Compound	Space group	System	Theory	Mean atomic volume [Å3/atom]
SnSiO4	Cmmm, orthorhombic	+1.5% biaxial strain in the (010) plane	rigid-ion Morse (force field)	10.3
Au2BiAsO8	C2	+1% uniaxial strain along [100]	PBE	17.2
WPt2SnS8	Cm, monoclinic	-	rVV10	20.9
WGeSi	I4mm, tetragonal	-2% biaxial strain in the (001) plane	PET-OMat-S (machine-learned potential)	14.1